First-principles data

CaTeO₃ (space group No. 4) was studied in r2SCAN meta-GGA, where its largest ω_LO among the polar modes equals 805 cm⁻¹.
Within r2SCAN meta-GGA, ferruccite (NaBF₄) is found to have a largest ω_LO among the polar modes of 1182 cm⁻¹.
Within r2SCAN and r2SCAN+rVV10, Ge₃SeS₂ (space group No. 11) is found to have a largest ω_LO among the polar modes of 317 cm⁻¹.
Within r2SCAN meta-GGA, CaScO(BO3) (space group Pnma) is found to have a largest ω_LO among the polar modes of 1373 cm⁻¹.
MnCr₂Se₄ (space group No. 227) was studied in r2SCAN and HSE06, where its largest ω_LO among the polar modes equals 288 cm⁻¹.
Within r2SCAN+U+rVV10 and HSE06, Rb₂MnCl₆ (space group No. 225) is found to have a largest ω_LO among the polar modes of 369 cm⁻¹.
Within r2SCAN and r2SCAN+rVV10, BaBAsS₄ (space group No. 62) is found to have a largest ω_LO among the polar modes of 955 cm⁻¹.
Within r2SCAN meta-GGA, SrCd2P2 (space group P-3m1) is found to have a largest ω_LO among the polar modes of 293 cm⁻¹.
Within r2SCAN+U and HSE06, Ca₃ZnCoO₆ (space group No. 15) is found to have a largest ω_LO among the polar modes of 680 cm⁻¹.
GdPS (space group No. 62) was studied in r2SCAN and PBEsol, where its largest ω_LO among the polar modes equals 392 cm⁻¹.
Within r2SCAN and HSE06, Cu₂(AsO₄)Cl (space group No. 11) is found to have a largest ω_LO among the polar modes of 989 cm⁻¹.
Sr₂Ag₂SeSF₂ (space group No. 99) was studied in r2SCAN meta-GGA, where its largest ω_LO among the polar modes equals 372 cm⁻¹.